Calculated properties

crystal; space group; system; method; change in the cell's net magnetic moment due to a single copper interstitial [μ_B]
molybdenum trioxide; #197; Cu in an interstitial position (Cu_i); SCAN; 0.00
Li3Zn4VS8; #81; Cu in an interstitial position (Cu_i); r²SCAN; 1